Simulation summary

According to HSE, CNNbZr2 (C2, #5) has a DOS within ~0.2 eV of E_F of 0.261 states/eV per atom.

According to MVS, MgO6Pb2Ru (C2/m, #12) has a DOS within ~0.2 eV of E_F of 0.194 states/eV per atom, a spin polarization ratio near the Fermi energy of 76.22 % and a maximum local spin moment of 1.658 μ_B.

According to r²SCAN, CGaTaTi (P-3m1, #164) (on the lattice of HfTaGaC) has a DOS within ~0.2 eV of E_F of 0.321 states/eV per atom.

According to mBEEF, InRh2Zn (P4/mmm, #123) (-1% biaxial strain in the (110) plane) has a DOS within ~0.2 eV of E_F of 0.297 states/eV per atom, an average electron speed at the Fermi level of 6.826 10⁵ m/s, an elastic strain energy of 3.580 meV/atom and an avg. in-plane stress (+ = tension) of -3.934 GPa.

According to HSE, MgZr2Rh (P4mm) (at 6 GPa) has a DOS within ~0.2 eV of E_F of 0.360 states/eV per atom and an average electron speed at the Fermi level of 5.125 10⁵ m/s.

According to GGA-PBEsol, beta-tin (I41/amd, #141) (+0.5% uniaxial strain along [100]) has a DOS within ~0.2 eV of E_F of 0.467 states/eV per atom, an average electron speed at the Fermi level of 12.79 10⁵ m/s, an elastic strain energy of 0.060 meV/atom and a stress along the uniaxial loading direction (positive for tension) of 0.106 GPa.

At the TM level, Cu2IrTi (Pmm2, #25) shows a DOS within ~0.2 eV of E_F of 0.542 states/eV per atom and an average electron speed at the Fermi level of 3.482 10⁵ m/s.

At the SG4 level, AuSnTiZn (Pmmm, #47) shows a DOS within ~0.2 eV of E_F of 0.462 states/eV per atom and an average electron speed at the Fermi level of 4.649 10⁵ m/s.

According to MN12-L, GaMnV (I4mm, #107) has a DOS within ~0.2 eV of E_F of 0.865 states/eV per atom and an average electron speed at the Fermi level of 2.692 10⁵ m/s.

According to AM05, Pd5Zr (Cmmm, #65) has a DOS within ~0.2 eV of E_F of 0.452 states/eV per atom.

According to LDA (VWN), BaInPtSn2 (Imm2, #44) has a DOS within ~0.2 eV of E_F of 0.421 states/eV per atom.

According to OFR2, CoNiRuW (Pmmm, #47) (+3% biaxial strain in the (001) plane, other dimensions held) has a DOS within ~0.2 eV of E_F of 0.708 states/eV per atom, an average electron speed at the Fermi level of 3.029 10⁵ m/s, a spin polarization ratio near the Fermi energy of 2.32 % and a maximum local spin moment of 0.922 μ_B.